Task: estimate the DFT (r2SCAN) result for Ni3AgIn4 [#229] (+1.5% shear deformation between [001] and [110]).
Answer: mean distance to the nearest neighbour 2.747 Å, shortest distance from Ag to its first shell of neighbours 2.747 Å and longest distance from Ag to its first shell of neighbours 2.786 Å